Relaxed structures from a DFT study of N on O's site next to interstitial Ga in Ga2O3 (C2/m); on the O site with 3 Ga at a mean 1.87 Å

They can include metastable forms, forms that only their symmetry keeps from distorting, and reference structures, such as a clean host or a free molecule. Many lattices were held, and may come from another functional. Learned potentials proposed many of the starting structures, and made any amorphous part.

A supercell with the defect (69 Ga, 1 N and 101 O atoms, charge +1, net moment 1 μB), relaxed in HSE06:
171
Lattice="-3.3507 -4.5598 -11.2842 -1.3888 -12.1593 5.641 -10.8679 6.0797 -5.6454" pbc="T T T"
Ga -13.516 1.499 -15.266
O -13.022 -4.575 -13.499
O -13.043 -1.529 -13.495
O -13.08 1.508 -13.487
Ga -10.175 -0.006 -12.959
Ga -10.179 -3.045 -12.947
O -9.188 -4.567 -12.653
O -9.192 -1.525 -12.66
Ga -13.407 -6.082 -12.357
Ga -13.384 -3.046 -12.359
Ga -13.39 -0.014 -12.33
O -11.518 -6.08 -11.563
O -5.393 -4.575 -11.65
O -11.512 -3.048 -11.649
O -11.507 -0.001 -11.649
O -13.575 -7.589 -10.953
O -13.565 -4.572 -10.951
O -7.442 -6.09 -10.883
O -7.476 -3.076 -10.903
O -13.562 -1.534 -10.923
Ga -11.685 -10.644 -10.251
Ga -5.592 -3.085 -10.264
Ga -11.709 -7.624 -10.236
Ga -5.542 -6.098 -10.218
Ga -11.706 -4.537 -10.229
Ga -11.672 -1.51 -10.245
Ga -11.673 1.513 -10.232
O -9.812 -7.569 -9.864
O -3.64 -6.094 -9.904
O -9.808 -4.572 -9.866
O -9.767 -1.518 -9.907
O -9.761 1.519 -9.922
Ga -8.8 -9.096 -9.62
Ga -8.775 -6.071 -9.615
Ga -8.8 -3.043 -9.594
Ga -8.777 0 -9.615
O -5.963 -1.556 -9.166
O -12.055 -12.146 -9.082
O -12.01 -9.123 -9.087
O -5.885 -7.613 -9.062
O -5.901 -4.586 -9.063
O -11.998 -3.028 -9.085
O -12.027 0 -9.08
O -11.998 3.026 -9.07
O -12.165 -6.072 -8.872
O -8.317 -12.159 -7.858
O -8.273 -9.131 -7.871
O -8.365 -6.067 -7.833
O -8.264 -3.003 -7.844
O -8.3 0.01 -7.846
Ga -13.841 -6.078 -7.546
Ga -5.6 -1.588 -7.395
Ga -5.445 -10.645 -7.332
Ga -11.568 -9.139 -7.315
Ga -5.403 -7.614 -7.299
Ga -5.401 -4.572 -7.3
Ga -11.563 -3.008 -7.312
Ga -11.57 0.014 -7.308
Ga -11.567 3.045 -7.29
Ga -11.188 -6.067 -7.243
O -4.448 -12.159 -7.019
O -10.573 -10.648 -7.032
O -4.429 -9.143 -7.019
O -10.478 -7.685 -7.022
O -4.428 -6.093 -7.003
O -10.466 -4.453 -7.011
O -4.462 -3.007 -7.045
O -10.572 -1.498 -7.017
O -10.578 1.525 -7.008
O -10.589 4.575 -7.031
Ga -8.679 -13.657 -6.661
Ga -8.662 -10.639 -6.715
Ga -8.591 -7.625 -6.697
Ga -8.575 -4.514 -6.672
Ga -2.552 -3.062 -6.684
Ga -8.673 -1.497 -6.662
Ga -8.682 1.524 -6.673
O -12.678 -6.07 -6.06
O -6.777 -13.675 -6.018
O -6.773 -10.646 -6.033
O -12.904 -9.1 -6.02
O -6.758 -7.588 -6.017
O -6.742 -4.565 -5.997
O -6.797 -1.553 -5.996
O -6.81 1.572 -6.014
O -8.85 -12.163 -5.302
O -8.83 -9.117 -5.305
O -8.822 -6.072 -5.286
O -2.695 -4.573 -5.278
O -8.81 -3.028 -5.259
O -8.796 0.004 -5.276
O -8.845 3.055 -5.281
O -2.72 -1.661 -5.189
Ga -6.968 -12.162 -4.633
Ga -6.972 -9.092 -4.629
Ga -13.048 -7.629 -4.588
Ga -6.937 -6.068 -4.579
Ga -6.944 -3.031 -4.561
Ga -6.825 0.005 -4.614
Ga -6.958 3.057 -4.598
N -4.849 0.005 -4.473
O -5.08 -15.262 -4.321
O -5.049 -12.162 -4.293
O -5.078 -9.068 -4.326
O -11.142 -7.601 -4.28
O -5.028 -6.083 -4.263
O -11.144 -4.559 -4.274
O -11.144 -1.518 -4.28
O -11.144 1.502 -4.258
O -5.048 -3.094 -4.233
Ga -4.132 -13.741 -4.13
Ga -4.127 -10.588 -4.137
Ga -10.157 -9.124 -3.988
Ga -4.034 -7.593 -3.982
Ga -10.152 -6.081 -3.982
Ga -4.021 -4.583 -3.967
Ga -10.163 -3.039 -3.984
Ga -10.135 -0.008 -3.991
Ga -10.171 3.029 -3.979
Ga -4.121 -1.584 -3.818
O -7.36 -10.611 -3.527
O -7.304 -7.589 -3.441
O -7.304 -4.56 -3.425
O -7.228 -1.5 -3.413
O -7.233 1.516 -3.447
O -3.49 -13.857 -2.405
O -3.494 -10.461 -2.41
O -9.711 -9.118 -2.21
O -3.596 -7.59 -2.207
O -9.712 -6.081 -2.21
O -3.575 -4.56 -2.19
O -9.688 -3.034 -2.213
O -3.562 -1.55 -2.108
O -3.564 1.538 -2.122
Ga -6.987 -10.575 -1.758
Ga -6.83 -7.593 -1.668
Ga -6.83 -4.56 -1.658
O -6.071 -12.16 -1.645
Ga -6.841 -1.524 -1.622
O -5.862 -9.146 -1.419
O -5.841 -6.078 -1.374
O -11.974 -4.552 -1.401
O -5.85 -3.041 -1.335
Ga -3.951 -9.096 -1.052
Ga -10.064 -7.598 -1.055
Ga -10.054 -4.566 -1.074
Ga -3.93 -6.076 -1.045
Ga -3.931 -3.069 -0.992
Ga -3.938 -0.007 -0.994
O -2.037 -9.133 -0.384
O -8.171 -7.586 -0.371
O -2.036 -6.079 -0.364
O -8.174 -4.552 -0.365
O -2.025 -3.055 -0.334
Ga -4.869 -12.16 -0.24
O -4.092 -7.581 0.347
O -4.114 -10.492 0.439
O -10.227 -6.067 0.354
O -4.101 -4.549 0.375
Ga -2.182 -10.612 1.04
Ga -2.189 -7.588 1.032
Ga -2.189 -4.563 1.055
O -6.444 -9.05 1.386
O -6.425 -6.055 1.365
Ga -5.419 -7.559 1.655
Ga -5.514 -10.557 1.81
O -2.545 -12.155 2.155
O -2.523 -9.1 2.189
O -2.547 -6.084 2.188
Ga -2.104 -12.15 3.956
Ga -2.101 -9.111 3.962
